DFT results

Ag5PO4Se (P4/nmm), Sb substituting for P, 1 in 4 | DFT-PBEsol | substitution energy 4.8 eV
orthorhombic intermetallic MgMnZn6 (Amm2, orthorhombic) | PET-OMat-S (machine-learned potential) (remark: doubtful: it relaxed to a cell whose proportions differ from the given one's by over 8%) | formation energy 0.0 eV/atom
monoclinic BiSn2In4Co4Sb (Pm, monoclinic) | PET-OMat-S (machine-learned potential) | bulk modulus 81 GPa
rhombohedral Sc2AsO (R-3m, rhombohedral) | DFT-PBEsol | density of states within about 0.4 eV of the Fermi level 0.396 states/eV per atom | shear modulus (Hill average) 66.56 GPa | Young's modulus (Hill average) 169.2 GPa | elastic constant C11 184.5 GPa | elastic constant C12 84.30 GPa | elastic constant C13 90.40 GPa